ordered Ba₀.₅Sr₀.₂₅Ca₀.₂₅Se₀.₇₅S₀.₂₅ (C2/m), C2/m order with 42% unlike pairs; DFT (r2SCAN); volume 31.6 Å³ per atom
Fe₂SrBa₃Se₉ (P3m1), at 3 GPa; hybrid DFT (HSE06) (remark: not the ground state); volume 27.7 Å³ per atom
SrPbSn2O6 (P4/nbm); MACE-MPA-0 (machine-learned potential); volume 13.8 Å³ per atom
MnFe2Ni (P4/mmm), +1.6% biaxial strain in the (001) plane; MEAM (force field); volume 11.9 Å³ per atom